Calculated properties

According to r2SCANh, Be₁₅GeSi₁₆As₃₂ (I4̄) has a calculated density of 4.16 g/cm^3 and an energy above the lowest-energy combination of other phases of 39 meV atom⁻¹.